Ga4AlP5 in I-4m2, under 3 GPa pressure
functional: TASK
median optical transition energy: 5.778 eV

Pb4O2TeSe in Amm2
functional: PBEsol
median optical transition energy: 2.528 eV

ScCuO3 in Pbcm, in the YCuO3 lattice
functional: r²SCAN
median optical transition energy: 2.893 eV

BeHgZnS3 in Imm2
functional: r²SCAN
median optical transition energy: 6.412 eV

HgBrI in Cmc21, under 2 GPa pressure
functional: rev-vdW-DF2
median optical transition energy: 4.614 eV

Ca3In2O6 in I4/mmm, under 12 GPa pressure
functional: r²SCAN
median optical transition energy: 8.423 eV

chalcopyrite AgGaSe2, applied [001]–[110] shear of +3.38%
functional: PBEsol
median optical transition energy: 3.749 eV
strain energy: 2.032 meV atom⁻¹
shearing stress: 0.796 GPa

Y5Ga3N8 in C222, on the lattice of Sc5Ga3N8
functional: mBJ
median optical transition energy: 7.765 eV

SiH4 in C2/c, at 8 GPa
functional: SCAN
median optical transition energy: 8.498 eV

tetragonal BaTiO3, applied [100]–[001] shear of +1.8%
functional: AK13
median optical transition energy: 6.423 eV

Ca5B3O9F in Cm, +6.75% shear strain between [100] and [010]
functional: r²SCAN
median optical transition energy: 11.09 eV
strain energy: 7.963 meV atom⁻¹
shearing stress: 3.013 GPa

CaWO4 in I41/a, +6.75% shear strain between [110] and [001]
functional: EV93
median optical transition energy: 8.451 eV